Computed values

With PBEsol, we obtain for rhombohedral ordered Sn1.5Si1.5N4 [No. 146] a CBM effective mass of 0.23 m_0.